## orthorhombic CuGe2N3 (Cmc2_1)
r2SCAN results
ρ_calc: 6.19 g/cm3
energy relative to competing phases: 110 meV/atom
cohesive energy (E_coh): 4.36 eV atom⁻¹

## tetragonal Hg2GeSiS4 (I-42m)
r2SCAN+rVV10 results
ρ_calc: 4.99 g/cm3
energy relative to competing phases: 114 meV/atom
cohesive energy (E_coh): 3.15 eV atom⁻¹
electronic density of states at the Fermi level N(E_F): 0.09 per eV per atom

## rhombohedral Tl2CaSb2 (R-3m)
r2SCAN results
ρ_calc: 6.73 g/cm3
energy relative to competing phases: 88 meV/atom
cohesive energy (E_coh): 2.64 eV atom⁻¹
electronic density of states at the Fermi level N(E_F): 0.15 per eV per atom

## monoclinic V2MgSi4O10F2 (C2/m)
r2SCAN results
ρ_calc: 3.12 g/cm3
energy relative to competing phases: 21 meV/atom
cohesive energy (E_coh): 6.13 eV atom⁻¹

## half-Heusler titanium cobalt antimonide (F-43m)
PBEsol results
ρ_calc: 7.71 g/cm3

## orthorhombic Ag2S (silver sulphide) (P2_12_12_1)
HSE06 results
ρ_calc: 7.40 g/cm3
expt.: Ag2S (acanthite, P21/c): density 7.3 g/cm³ (specific gravity)

## SrCa2Sn2O7 (Cmc21)
r2SCAN+rVV10 results
ρ_calc: 5.37 g/cm3
energy relative to competing phases: 33 meV/atom
cohesive energy (E_coh): 5.44 eV atom⁻¹

## Ga16Sn7GeO40 (Pmm2)
r2SCANh results
ρ_calc: 5.95 g/cm3
energy relative to competing phases: 85 meV/atom

## orthorhombic Al6Ni5 (Immm)
r2SCAN results
ρ_calc: 5.50 g/cm3
energy relative to competing phases: 24 meV/atom
cohesive energy (E_coh): 4.71 eV atom⁻¹
electronic density of states at the Fermi level N(E_F): 0.41 per eV per atom

## Lu2AcS4 (Cmcm)
r2SCAN results
ρ_calc: 7.08 g/cm3
energy relative to competing phases: 9 meV/atom
cohesive energy (E_coh): 5.77 eV atom⁻¹
electronic density of states at the Fermi level N(E_F): 0.26 per eV per atom

## Sr9Bi3Ir8O36 (R3)
r2SCAN results
ρ_calc: 6.80 g/cm3
energy relative to competing phases: 73 meV/atom
cohesive energy (E_coh): 4.89 eV atom⁻¹

## tetragonal Zn4PS2I (I-42m)
r2SCAN results
ρ_calc: 4.52 g/cm3
energy relative to competing phases: 49 meV/atom
cohesive energy (E_coh): 2.71 eV atom⁻¹

## tetragonal BiVZr (I4/mmm)
r2SCAN+rVV10 results
ρ_calc: 9.02 g/cm3
energy relative to competing phases: 116 meV/atom
cohesive energy (E_coh): 4.71 eV atom⁻¹
electronic density of states at the Fermi level N(E_F): 0.62 per eV per atom

## orthorhombic TcBTeO8 (C222_1)
r2SCAN+rVV10 results
ρ_calc: 3.85 g/cm3
energy relative to competing phases: 144 meV/atom
cohesive energy (E_coh): 4.86 eV atom⁻¹

## tetragonal Mg3GeTe (P4/nmm)
r2SCAN+rVV10 results
ρ_calc: 3.54 g/cm3
cohesive energy (E_coh): 2.97 eV atom⁻¹

## Na5TlO4 (Pbca)
r2SCAN results
ρ_calc: 4.13 g/cm3
energy relative to competing phases: -41 meV/atom
cohesive energy (E_coh): 3.22 eV atom⁻¹

## Al7As5Se3 (Pmc21)
r2SCAN+rVV10 results
ρ_calc: 3.76 g/cm3
energy relative to competing phases: 10 meV/atom
cohesive energy (E_coh): 4.03 eV atom⁻¹

## hexagonal Hf9RbN10 (P-6m2)
r2SCAN results
ρ_calc: 12.25 g/cm3
energy relative to competing phases: 23 meV/atom
cohesive energy (E_coh): 7.09 eV atom⁻¹
electronic density of states at the Fermi level N(E_F): 0.18 per eV per atom

## triclinic Cr2AgF7 (P-1)
r2SCAN results
ρ_calc: 4.06 g/cm3
energy relative to competing phases: 40 meV/atom
cohesive energy (E_coh): 4.29 eV atom⁻¹

## Lu6CoV5O22(O2) (Imm2)
r2SCAN+U results
ρ_calc: 6.20 g/cm3
energy relative to competing phases: 102 meV/atom

## tetragonal Mo2Ca9O9 (I4/mmm)
r2SCAN results
ρ_calc: 4.11 g/cm3
cohesive energy (E_coh): 5.57 eV atom⁻¹

## CdIn2GeP4 (I-4)
r2SCAN+rVV10 results
ρ_calc: 4.69 g/cm3
energy relative to competing phases: 21 meV/atom
cohesive energy (E_coh): 3.34 eV atom⁻¹

## B2 GaCo (Pm-3m)
PBEsol results
ρ_calc: 9.33 g/cm3
energy relative to competing phases: -13 meV/atom
electronic density of states at the Fermi level N(E_F): 0.61 per eV per atom

## In3Te2Se (C2/m)
r2SCAN results
ρ_calc: 5.32 g/cm3
energy relative to competing phases: 19 meV/atom
cohesive energy (E_coh): 2.90 eV atom⁻¹

## monoclinic Zr2Sc2BaC3 (P2_1/m)
PBEsol results
ρ_calc: 4.31 g/cm3
energy relative to competing phases: 35 meV/atom
electronic density of states at the Fermi level N(E_F): 0.53 per eV per atom

## orthorhombic CdPb2S3 (Pnma)
r2SCAN+rVV10 results
ρ_calc: 6.77 g/cm3
energy relative to competing phases: 61 meV/atom
cohesive energy (E_coh): 3.44 eV atom⁻¹

## Li12InAl3Sb8 (P-4)
r2SCAN+rVV10 results
ρ_calc: 3.83 g/cm3
energy relative to competing phases: 1 meV/atom
cohesive energy (E_coh): 2.90 eV atom⁻¹

## monoclinic Pt9MnNa2Si5 (C2)
r2SCAN results
ρ_calc: 10.88 g/cm3
energy relative to competing phases: 71 meV/atom
cohesive energy (E_coh): 5.36 eV atom⁻¹
electronic density of states at the Fermi level N(E_F): 0.21 per eV per atom

## orthorhombic ThAl2CaO6 (Pmn2_1)
r2SCAN results
ρ_calc: 6.68 g/cm3
energy relative to competing phases: 28 meV/atom
cohesive energy (E_coh): 6.78 eV atom⁻¹

## hexagonal AlWC2 (P6_3/mmc)
r2SCAN results
ρ_calc: 9.91 g/cm3
energy relative to competing phases: 279 meV/atom
cohesive energy (E_coh): 6.60 eV atom⁻¹
electronic density of states at the Fermi level N(E_F): 0.64 per eV per atom

## monoclinic WTa2Na8Se12 (Cc)
r2SCAN+rVV10 results
ρ_calc: 4.51 g/cm3
energy relative to competing phases: 32 meV/atom
cohesive energy (E_coh): 3.92 eV atom⁻¹

## rhombohedral AlScF6 (R-3)
r2SCAN results
ρ_calc: 2.97 g/cm3
energy relative to competing phases: -5 meV/atom
cohesive energy (E_coh): 5.68 eV atom⁻¹